Calculated properties

Calculations on the zirconium indium hydride Zr₃InH₂ (P4/mmm, no. 123) with DFT-r2SCAN yield a calculated electronic band gap of 0.0 eV.

Calculations on an intermetallic Pd₅CuIn₂(1 0 0) slab (P4/mmm, no. 123) with DFT-r2SCAN yield a γ_surf of 1.4 J/m2.

Calculations on GaGd₂O₇Sb (Imma, no. 74) (compare: mixture) with RPBE against the same mixture relaxed again yield a RPBE reaction energy for formation from the competing phases of 9 meV per atom.

Calculations on the (1-11) surface of WSb14O24 (P1) with DFT-r2SCAN yield a γ_surf of 0.1 J/m2.

With r²SCAN+DMFT at 600 K with a fixed double counting, we obtain for Co2TiGe (Fm-3m) a relative change in resistivity for a tenfold reduction in the assumed scattering rate of 40 % and a paramagnetic DMFT electronic thermal conductivity at 600 K of 9.0 W/mK.

Calculations on Ba₃Ge₂Sb₄ (P2₁/c, no. 14) with r²SCAN+rVV10 yield a magnetic moment of 0.0 μB/atom.

With r²SCAN+rVV10, we obtain for the (112̄0) facet of barium scandium telluride Ba₃ScTe₅ (P6₃/mcm, no. 193) a WF of 2.8 eV.

With Boltzmann equation in r²SCAN, we obtain for BeGeP₂ (I4̄2d, no. 122) a lattice thermal conductivity anisotropy ratio κ_max/κ_min at 300 K (BTE, r2SCAN) of 1.05, a minimum over directions of the lattice thermal conductivity κl at 300 K from r2SCAN Boltzmann transport of 66.38 W/mK, a r2SCAN average phonon linewidth-to-frequency ratio at 300 K of 0.2 % and a r2SCAN BTE lattice thermal conductivity at 300 K, averaged over x, y and z of 67.59 W/mK.

With r²SCAN+rVV10, we obtain for PRbSe₃ (P3₁21, no. 152) a density of 3.95 g/cm3, a formation energy with respect to competing phases of -13 meV per atom and a cohesive energy of the solid of 3.14 eV per atom.

Calculations on the magnesium nickel fluoride MgNiF₆ (R3̄, no. 148) with r²SCAN+U yield a magnetic moment of 0.0 μB/atom.

Calculations on the zinc manganese iron oxide Zn₃MnFe₈O₁₆ (P4̄m2, no. 115) with r²SCAN+U yield a magnetic moment of 0.0 μB/atom.

Calculations on the zirconium cobalt nitride Zr₄Co₂N (Fd3̄m, no. 227) with DFT-PBEsol yield an enthalpy of formation of -0.8 eV per atom.